Simulation summary

r2SCAN+rVV10 predicts that the reaction O-H* + O-Fe(iPr-amd)* → (O)2Fe* + HiPr-amd (later ligand exchange; following O-H* + Fe(iPr-amd)2 → O-Fe(iPr-amd)* + HiPr-amd; the grafted Fe is bonded to one O of the surface; iPr-amd = N,N'-diisopropylacetamidinato) on amorphous SiO2 with 4.1 OH per nm² (1.45 nm² cell) (remark: this method missed its lab check on barriers; a lower path may exist; may be largely strain; one patch of a glass that a learned potential made) has a forward activation energy of 0.25 eV, a reverse reaction barrier relative to the adsorbed product state of 1.13 eV and an energetic span δE, max(E_j − E_i) with state j after state i, desorption included of 2.35 eV.
r2SCAN+rVV10 on rescaled r2SCAN geometries predicts that the V_Ir–I complex in AlIr (space group #221) (I coordination: 8 Al + 6 Ir, vacancy E_f included, I ref.: HI with H2 evolved, Ir ref.: pure element) (remark: not checked against measurements; the real crystal is probably full of vacancies, unlike this ideal one) has a solution energy E_sol excluding zero-point energy of 8.52 eV and a solution energy E_sol with r²SCAN ZPE of 8.54 eV.
optB88-vdW//rev-vdW-DF2 predicts that the reaction NiCp2(g) + SiH3CH3(g) → NiSi(s) + 5/3 CpH(g) + 2/3 CH2CHCCH(g) + 5/3 H2(g) (remark: this method missed its lab check, putting depositions too far uphill) has a reaction energy (electronic) of 0.34 eV, a ΔG_rxn (200 °C, each gas at 1 bar) of -1.07 eV, a ΔG_rxn (300 °C, each gas at 1 bar) of -1.33 eV and a ΔG_rxn (400 °C, each gas at 1 bar) of -1.59 eV.
PBEsol on r2SCAN geometries predicts that an excess W atom in non-crystalline Ni50Zr50 (optimized from starting points in the largest free-volume pockets, avg. over sites) (remark: not checked against measurements; a learned potential made the glass) has an E_sol vs. bulk W of 1.10 eV and a saddle-point solution energy of the lowest-barrier hop vs. bulk W of 2.34 eV.
B2GP-PLYP-D3(BJ)//ωB97X-D3(BJ) predicts that the gas-phase dissociation As(NH2)(NHtBu)2 → As(NHtBu)2 + NH2 (remark: not checked against measurements) has a bond dissociation energy at 0 K of 2.90 eV.
r2SCAN+rVV10//rev-vdW-DF2 gives the reaction Ru(dmpd)2* + O* → Ru(CH3C(CH)CHC(CH2)CH3)(dmpd)* + OH* on Ru(0001) (dmpd: 2,4-dimethylpentadienyl) (remark: the same calculation in rev-vdW-DF2 missed its lab check; a lower path, on which other bonds change too, may exist; the barrier may be far too high, as the path may not begin at the reactant's lowest pose) an activation barrier with respect to the separately adsorbed reactants of 1.64 eV.
r2SCAN+rVV10 predicts that a C atom (bonded to H and 2 C, and to Ge of the surface; one of 2 alike) of intact adsorbed Ru(EtCp)2 on bare Ge(100), with buckled dimers (p(2×2)) (coverage 0.78 per nm²) (remark: partly dissociated, with a bond stretched by over 18%) has a bond distance R(C–H) of 1.09 Å, a minimum bond distance r_min(C–C) of 1.41 Å, a maximum C–C bond length of 1.49 Å, a r(C_ads–Ge_surf) of 2.34 Å and a z − z(top heavy atom of the adsorbate-free surface) of 1.0 Å.
r2SCAN ΔSCF on r2SCAN+rVV10 geometries gives a surface Zn atom (bonded to 3 O, and to C of the adsorbate; 0.7 Å below the adsorbate-free surface's top heavy atom) beside intact adsorbed Pt(MeCp)Me3 on non-crystalline InGaZnO4 carrying 6.9 OH per nm² of surface (areal coverage of 0.86 per square nanometer) (remark: its lab check passed, but had no case like this; one small patch, and a learned potential made the glass; the surface is metastable, as it has a lower form; partly dissociated, with a bond stretched by over 18%; a bond of the surface opens) a Zn 2p3/2 core-level shift with respect to the substrate line of 0.54 eV, an initial-state part of BE(Zn 2p3/2) − BE(substrate Zn 2p3/2) of 0.62 eV and a final-state (screening) contribution to the Zn 2p3/2 binding energy shift from the substrate line of -0.08 eV.
DFT-HSE06 predicts that interstitial O near the interfaces of Hf0.5Zr0.5O2 on an interfacial SiO2 layer on Si(001) (0.9 Å into the amorphous SiO2 from interface 1, the upper (001) face of Si against SiO2, bonded to 2 Si at charge +1, bonded to 2 Si at charge -2, Fermi level at the VBM of Si, against O2 molecules) (remark: one site in one model; its rebonding leaves an atom further out short of a bond; the defect moves or rebonds away from this site; not converged with the cell's size; not checked against measurements) has an E_form(q = +1) of -1.23 eV, an E_form(q = 0) of -1.18 eV and an E_form(q = -1) of -0.43 eV.
LAK ΔSCF on r2SCAN geometries gives a Zn atom (with a share of the trapped electrons; neighbours O at 1.96, 2.03 and 2.06 Å; nearest metal Zn at 2.50 Å; 1.63 Å from the defect) at an O vacancy (charge 0; the missing O was bonded to 1 In and 2 Zn; nearest metals Zn at 1.6 Å, Zn at 1.6 Å, In at 2.1 Å, Zn at 2.8 Å and In at 3.0 Å) in amorphous multicomponent oxide with In, Ga and Zn cations in a mole ratio of 1:1:2 (remark: not checked against measurements; a learned potential made the glass) a Zn 2p core-level binding energy shift relative to the Zn average in the defect-free film of -0.26 eV.
r2SCAN+rVV10 predicts that Ba-doped SrTiO3 perovskite (4 Ba replacing Sr per 8 f.u.) (one quasi-random cell, (111) film at -2% biaxial strain, space group Cc, pseudocubic axes a ≤ b ≤ c) (remark: not checked against measurements; functionals disagree on whether it's polar; for one orientation of the dopants; the cell is polar, so this may be a frozen ferroelectric's response; omits the quantum motion that keeps real SrTiO3 non-polar; includes local shifts around the defects) has an ionic polarization calculated from formal charges of 12.7 μC/cm2.
PBEsol on rescaled r2SCAN geometries predicts that a freestanding (001) thin film (t = 1.09 nm) of HfSi2 (space group #63) (number of atomic layers: 6, T: 300 K, transport axis: [100]) (remark: not checked against measurements) has a width-normalized ballistic conductance at ΔE_F = -0.2 eV of 6.24 G₀/nm, a width-normalized ballistic conductance at ΔE_F = -0.1 eV of 5.75 G₀/nm, a width-normalized ballistic conductance at ΔE_F = +0.1 eV of 5.37 G₀/nm and a width-normalized ballistic conductance at ΔE_F = +0.2 eV of 4.73 G₀/nm.
BEEF-vdW on rev-vdW-DF2 geometries predicts that an ordered monolayer of the phosphonic acid C11H23O3P (R-PO(OH)2 → RPO3H* + H*, R = undec-10-enyl, H* on a surface anion) on clean (10-10) facet of AlN (remark: this kind of calculation missed its lab check; at one density or more, protons moved, so the layer isn't quite the equation's product; at one density or more, the molecules pull a cation off the surface, and may etch it) has an energetically most favorable coverage on a per-molecule basis (out of 2.59, 3.24 and 4.32) of 3.24 molecules/nm².
optB88-vdW//rev-vdW-DF2 predicts that the reaction Si2Cl6* → 2 SiCl3* on Si-terminated CoSi2(111) precovered with 2.7 Me-amd per nm² (1.49 nm² cell, Me-amd: N,N'-dimethylacetamidinate) (remark: the same calculation in rev-vdW-DF2 missed its lab check on clean surfaces' barriers; the layer has a lower arrangement that the search missed; the barrier may be too low, as DFT didn't follow the whole path) has an activation energy from the adsorbed reactant of 0.63 eV and a TS energy vs. gas-phase reactant of -0.17 eV.
r2SCAN on r2SCAN+rVV10 geometries gives an F atom (in F3S; bonded to S; F-S 1.56 Å; one of 2 alike) of reacted SF4 (split into F3S (on O) and F (on Al)) on clean α-Al2O3(0001) (areal coverage of 0.73 per square nanometer) (remark: other products may be lower) an atoms-in-molecules (AIM) charge on F in the ground state of -0.67 e and a spread of initial-state F 1s binding-energy shifts over like sites (maximum minus minimum) of 0.10 eV.
rev-vdW-DF2 predicts that HCN adsorbed on Si-terminated tetragonal WSi2(112) precovered with 12.1 N per nm² (1.24 nm² cell) (remark: the surface itself rearranges; the layer rearranges into a lower form than its reference; the layer has a lower arrangement that the search missed; may include a further rebuilding of the surface) has a sum of net atomic Bader charges over the adsorbate of -1.89 e, a ΔΦ_ads of -0.12 eV and a highest harmonic wavenumber of the adsorbate of 3034 1/cm.